Simulation summary

Compound	Space group	System	Functional	Result
Rb2 S3	Cmc2_1, no. 36	-	r2SCAN	hole effective mass (harmonic mean over directions) 3.237 m_0
Cl2 Co1	-	two-dimensional (2D) nanosheet, +2% uniaxial strain along the shortest lattice vector	WC	ionization potential (IP) 6.3 eV
Co5Pd3	P-6m2	-0.5% uniaxial strain along [0001]	MACE-MPA-0 (machine-learned potential)	strain energy 0.259 meV per atom; axial stress under uniaxial loading (tensile positive) -1.296 GPa
Ni4GeSi3	Pm	+3% biaxial strain in the (001) plane, other dimensions held	PBE	mean density of states in a window of roughly ±0.2 eV centred on E_F 0.287 states/eV per atom; strain energy 24.61 meV per atom; avg. in-plane stress (+ = tension) 9.656 GPa